First-principles data

Q: What does r2SCAN+rVV10 give for polar orthorhombic (Pca21) Hf0.5Zr0.5O2 with Ti on 6.25% of the cation sites ((001) film at +2% biaxial strain, one quasi-random Hf15Zr15Ti2O64 cell, uniform polarization reversal with the polar and spacer layers swapping roles) (remark: this method missed its lab check; the path passes a structure below both polar states; real films switch at far lower fields)?
A: The intrinsic coercive field from the maximum slope of the switching path, forward is 27.3 MV/cm and the intrinsic coercive field from the maximum slope of the switching path, backward is 29.0 MV/cm.

Task: estimate the PBEsol result for La–Ga co-doped polar o-phase Hf0.5Zr0.5O2 (Pca2_1) with La on 3.12% and Ga on 3.12% of cation sites, compensated by vacancies on 1.56% of O sites (stress-free, one quasi-random Hf15Zr15LaGaO63 cell, uniform polarization reversal through the tetragonal structure) (remark: the same calculation in r2SCAN+rVV10 missed its lab check; the tetragonal structure is distorted; real films switch at far lower fields).
Answer: intrinsic coercive field from the maximum slope of the switching path, forward 17.0 MV/cm and intrinsic coercive field from the maximum slope of the switching path, backward 10.7 MV/cm

Task: estimate the r2SCAN+rVV10 result for wurtzite-structure ZnO with 66.7% of its cation sites occupied by Mg ((0001) film at +2% biaxial strain, one quasi-random Mg32Zn16O48 cell, uniform polarization reversal through the layered hexagonal structure) (remark: this method missed its lab check; real films switch at far lower fields).
Answer: intrinsic coercive field from the maximum slope of the switching path, forward 6.2 MV/cm and intrinsic coercive field from the maximum slope of the switching path, backward 6.2 MV/cm

Q: What does PBEsol give for polar orthorhombic (Pca21) HfO2 with Ce on 6.25% of the cation sites ((001) film at -2% biaxial strain, one quasi-random Hf30Ce2O64 cell, uniform polarization reversal through the tetragonal structure) (remark: the same calculation in r2SCAN+rVV10 missed its lab check; real films switch at far lower fields)?
A: The intrinsic coercive field from the maximum slope of the switching path, forward is 16.5 MV/cm and the intrinsic coercive field from the maximum slope of the switching path, backward is 15.9 MV/cm.

Task: estimate the PBEsol result for wurtzite-structure AlN with 29.2% of its cation sites occupied by Sc (stress-free, one quasi-random Al34Sc14N48 cell, uniform polarization reversal through the layered hexagonal structure) (remark: the same calculation in r2SCAN+rVV10 missed its lab check; real films switch at far lower fields).
Answer: intrinsic coercive field from the maximum slope of the switching path, forward 11.5 MV/cm and intrinsic coercive field from the maximum slope of the switching path, backward 11.4 MV/cm

Task: estimate the LDA result for wurtzite Al0.75Sc0.25N with Ga on 16.7% of the cation sites ((0001) film at -3% biaxial strain, one quasi-random Al28Sc12Ga8N48 cell, uniform polarization reversal through the layered hexagonal structure) (remark: the same calculation in r2SCAN+rVV10 missed its lab check; real films switch at far lower fields).
Answer: intrinsic coercive field from the maximum slope of the switching path, forward 41.0 MV/cm and intrinsic coercive field from the maximum slope of the switching path, backward 41.5 MV/cm

Task: estimate the LDA result for wurtzite-structure AlN with 8.33% of its cation sites occupied by Lu ((0001) film at +2% biaxial strain, one quasi-random Al44Lu4N48 cell, uniform polarization reversal through the layered hexagonal structure) (remark: the same calculation in r2SCAN+rVV10 missed its lab check; real films switch at far lower fields).
Answer: intrinsic coercive field from the maximum slope of the switching path, forward 24.1 MV/cm and intrinsic coercive field from the maximum slope of the switching path, backward 24.1 MV/cm

Task: estimate the r2SCAN+rVV10 result for Hf0.5Zr0.5O2 in the polar orthorhombic Pca2_1 structure doped with Ge at 6.25% of cation sites and containing uncompensated O vacancies at 1.56% of O sites (stress-free, one quasi-random Hf15Zr15Ge2O63 cell, uniform polarization reversal with oxygen crossing the cation planes, through Pbcm) (remark: this method missed its lab check; real films switch at far lower fields).
Answer: intrinsic coercive field from the maximum slope of the switching path, forward 15.5 MV/cm and intrinsic coercive field from the maximum slope of the switching path, backward 14.9 MV/cm

Task: estimate the PBEsol result for polar orthorhombic (Pca21) ZrO2 with Ce on 6.25% of the cation sites ((001) film at 0% biaxial strain, one quasi-random Zr30Ce2O64 cell, uniform polarization reversal through the tetragonal structure) (remark: the same calculation in r2SCAN+rVV10 missed its lab check; real films switch at far lower fields).
Answer: intrinsic coercive field from the maximum slope of the switching path, forward 8.4 MV/cm and intrinsic coercive field from the maximum slope of the switching path, backward 8.2 MV/cm

Q: What does r2SCAN+rVV10 give for polar orthorhombic (Pca21) HfO2 with Ta on 3.12% of the cation sites and N on 1.56% of the anion sites (stress-free, one quasi-random Hf31TaO63N cell, uniform polarization reversal with oxygen crossing the cation planes, through Pbcm) (remark: this method missed its lab check; real films switch at far lower fields)?
A: The intrinsic coercive field from the maximum slope of the switching path, forward is 19.8 MV/cm and the intrinsic coercive field from the maximum slope of the switching path, backward is 19.2 MV/cm.

Task: estimate the LDA result for polar orthorhombic (Pca21) HfO2 with Mg on 3.12% of the cation sites and compensating vacancies on 1.56% of the O sites ((001) film at -1% biaxial strain, one quasi-random Hf31MgO63 cell, uniform polarization reversal with the polar and spacer layers swapping roles) (remark: the same calculation in r2SCAN+rVV10 missed its lab check; real films switch at far lower fields).
Answer: intrinsic coercive field from the maximum slope of the switching path, forward 15.5 MV/cm and intrinsic coercive field from the maximum slope of the switching path, backward 13.6 MV/cm

Task: estimate the r2SCAN+rVV10 result for wurtzite-structure Al0.75Sc0.25N with 8.33% of its cation sites occupied by Y ((0001) film at -2% biaxial strain, one quasi-random Al32Sc12Y4N48 cell, uniform polarization reversal through the layered hexagonal structure) (remark: this method missed its lab check; real films switch at far lower fields).
Answer: intrinsic coercive field from the maximum slope of the switching path, forward 34.1 MV/cm and intrinsic coercive field from the maximum slope of the switching path, backward 32.7 MV/cm

Task: estimate the r2SCAN result for polar orthorhombic (Pca21) Hf0.5Zr0.5O2 with La on 3.12% of the cation sites, Al on 3.12% of the cation sites and compensating vacancies on 1.56% of the O sites (stress-free, one quasi-random Hf15Zr15LaAlO63 cell, uniform polarization reversal through the tetragonal structure) (remark: the same calculation in r2SCAN+rVV10 missed its lab check; the tetragonal structure is distorted; real films switch at far lower fields).
Answer: intrinsic coercive field from the maximum slope of the switching path, forward 16.9 MV/cm and intrinsic coercive field from the maximum slope of the switching path, backward 8.7 MV/cm

Task: estimate the r2SCAN+rVV10 result for Al–Ge co-doped polar o-phase Hf0.5Zr0.5O2 (Pca2_1) with Al on 12.5% and Ge on 6.25% of cation sites, compensated by vacancies on 3.12% of O sites (stress-free, one quasi-random Hf13Zr13Al4Ge2O62 cell, uniform polarization reversal with the polar and spacer layers swapping roles) (remark: this method missed its lab check; the polar phase is strongly distorted; another path to the same state is lower; real films switch at far lower fields).
Answer: intrinsic coercive field from the maximum slope of the switching path, forward 8.1 MV/cm and intrinsic coercive field from the maximum slope of the switching path, backward 8.7 MV/cm

Task: estimate the PBEsol result for polar orthorhombic (Pca21) HfO2 with Al on 6.25% of the cation sites and compensating vacancies on 1.56% of the O sites ((111) film at 0% biaxial strain, one quasi-random Hf30Al2O63 cell, uniform polarization reversal through the tetragonal structure) (remark: the same calculation in r2SCAN+rVV10 missed its lab check; the tetragonal structure is distorted; real films switch at far lower fields).
Answer: intrinsic coercive field from the maximum slope of the switching path, forward 11.6 MV/cm and intrinsic coercive field from the maximum slope of the switching path, backward 7.3 MV/cm

Q: What does PBEsol give for polar orthorhombic (Pca21) HfO2 with La on 3.12% of the cation sites and F on 1.56% of the anion sites (stress-free, one quasi-random Hf31LaO63F cell, uniform polarization reversal with oxygen crossing the cation planes, through Pbcm) (remark: the same calculation in r2SCAN+rVV10 missed its lab check; real films switch at far lower fields)?
A: The intrinsic coercive field from the maximum slope of the switching path, forward is 17.3 MV/cm and the intrinsic coercive field from the maximum slope of the switching path, backward is 17.3 MV/cm.